* CrPt6Ga (P4/mmm): DFT (PBEsol) density of states N(E) averaged over approximately EF ± 0.2 eV 1.105 states/eV per atom, near-EF spin polarization 47.81 %, maximum local spin moment 2.533 Bohr magnetons, E_MAE (easy axis > 0) -0.121 meV/atom, magnetocrystalline anisotropy energy per unit volume (positive values favor an easy axis) -1.337 MJ/m³, orbital contribution to the magnetic moment of the most magnetic element 0.134 Bohr magnetons
* La2NiCuSi4 (Amm2), +2.4% biaxial strain in the (001) plane: DFT (r2SCAN) density of states N(E) averaged over approximately EF ± 0.2 eV 0.287 states/eV per atom, elastic strain energy 11.19 meV/atom, average in-plane stress (tensile positive) 3.929 GPa
* Sr2Pt4Ga3Al (P-4m2), -1% uniaxial strain along [001]: MGGAC density of states N(E) averaged over approximately EF ± 0.2 eV 0.519 states/eV per atom
* HfNbInC (P-3m1): DFT (PBEsol) density of states N(E) averaged over approximately EF ± 0.2 eV 0.293 states/eV per atom, GH 105.6 GPa, isotropic Young's modulus in the Voigt–Reuss–Hill (VRH) scheme 258.5 GPa, second-order elastic constant C11 307.7 GPa, second-order elastic constant C12 79.44 GPa, second-order elastic constant C13 89.51 GPa
* CMn2 (No. 58), +1.6% uniaxial strain along [010]: PBEsol+SOC density of states N(E) averaged over approximately EF ± 0.2 eV 1.181 states/eV per atom, maximum local spin moment 1.619 Bohr magnetons, maximum on-site orbital magnetic moment (absolute value) 0.019 Bohr magnetons
* CaLaSn4 (F-43m): r2SCAN+SOC (remark: doubtful) density of states N(E) averaged over approximately EF ± 0.2 eV 0.647 states/eV per atom
* HfIrSi5 (P4/mmm): MS-PBEl density of states N(E) averaged over approximately EF ± 0.2 eV 0.550 states/eV per atom
* TiNbSn2As2 (P4mm): hybrid DFT (HSE06) density of states N(E) averaged over approximately EF ± 0.2 eV 0.203 states/eV per atom